We ran HSE06 on ordered In0.2Ga0.8Sb (space group R3m) (under 3 GPa pressure) and found that its computed smallest direct gap is 0.741 eV.

When Rb2NaScCl6 (space group Fm-3m) (at the lattice parameters of Rb2NaAlCl6) is calculated with evGW0@r2SCAN, the onset of strong absorption (10 per μm) is 8.391 eV, the reflectance at 589 nm is 5.400 %, the refractive index at 589 nm is 1.605, the extinction coefficient at 589 nm is 0.000, the refractive index at 193 nm is 1.756 and the extinction coefficient at 193 nm is 0.000.

When PtAu5 (space group Cmmm) (-3.6% biaxial (100) strain at constant perpendicular cell length) is calculated with LDA, the density of states within about 0.2 eV of the Fermi level is 0.297 states/eV per atom.

We ran PBEsol on ZrTiSi (space group P-62m) (remark: without LO-TO splitting) and found that its top optical phonon is 431 cm-1.

We ran LDA on LaRhPdAu (space group Pmmm) and found that its density of states within about 0.2 eV of the Fermi level is 0.422 states/eV per atom and its mean Fermi velocity is 5.063 10⁵ m/s.

We ran r2SCAN on Ge2AlTaO6 (space group Pmm2) (remark: doubtful) and found that its hole mass (harmonic mean over directions) is 0.721 m_e.

When SrRu2SiAs (space group I4mm) is calculated with HISS, the computed band gap is 0.00 eV.

We ran MACE-MPA-0 (machine-learned potential) on SrCaS2 (space group R-3m) and found that its bulk modulus is 54 GPa.

When RbTlSe (space group R3m) is calculated with LDA, the elastic constant C13 is 18.25 GPa, the elastic constant C33 is 31.63 GPa, the elastic constant C44 is 13.95 GPa, the Poisson's ratio (Hill average) is 0.315, the longitudinal speed of sound in a polycrystal is 2.327 km/s and the transverse speed of sound in a polycrystal is 1.209 km/s.

We ran r2SCAN on InBi (space group P4/nmm) (+2.4% isotropic strain within the (001) plane) (remark: doubtful: it relaxed to a cell whose proportions differ from the given one's by over 8%) and found that its density of states within about 0.2 eV of the Fermi level is 0.294 states/eV per atom, its mean Fermi velocity is 6.433 10⁵ m/s, its energy relative to the unstrained cell is 4.115 meV/atom and its mean in-plane stress, positive in tension is 0.928 GPa.

We ran r2SCAN-L on NiAlP (space group F-43m) and found that its density of states within about 0.2 eV of the Fermi level is 0.170 states/eV per atom and its mean Fermi velocity is 4.566 10⁵ m/s.

When MgLiCuZn (space group F-43m) is calculated with WC, the density of states within about 0.2 eV of the Fermi level is 0.311 states/eV per atom and the mean Fermi velocity is 10.81 10⁵ m/s.